Calculated properties

Compound; System; Functional; Remark; Δφ (D/ε_0 = 2 V/nm) [mV]
a parallel bilayer of MoS2 in AbA BcB stacking; sites lettered from the bottom, anions in capitals, in an applied vertical field D/ε0, positive upward, atoms held fixed, steps are vacuum above minus below, without the applied field's own drop; rev-vdW-DF2; not checked against measurements; 2023.0